{"compound": "TiTc2Si", "space_group": "Fm-3m", "system": "(110) surface", "method": "r2SCAN", "surface energy [J/m²]": 2.34}
{"compound": "monoclinic CsTl₃Sn₄S₆(201̄)", "space_group": "P2₁", "method": "r2SCAN", "surface energy [J/m²]": 0.20}
{"compound": "cubic Sc₈Co₇Rh(111)", "space_group": "Pm3̄m", "system": "spin polarization neglected", "method": "LDA", "surface energy [J/m²]": 2.14}
{"compound": "AlTi4N3", "space_group": "P63/mmc", "system": "(10-10) surface", "method": "r2SCAN", "surface energy [J/m²]": 1.92}
{"compound": "orthorhombic Rb₃CuO₂F₂(170)", "space_group": "Cmcm", "method": "r2SCAN+rVV10", "surface energy [J/m²]": 0.39}
{"compound": "tetragonal Mg₅Ga₃(211)", "space_group": "I4/mcm", "method": "r2SCAN", "surface energy [J/m²]": 0.73}
{"compound": "tetragonal Ag₃In₈Ga(110)", "space_group": "I4/mmm", "method": "r2SCAN", "surface energy [J/m²]": 0.59}
{"compound": "tetragonal Ba₃La₂Te₁₀(114)", "space_group": "I4/mmm", "method": "r2SCAN+rVV10", "surface energy [J/m²]": 0.48}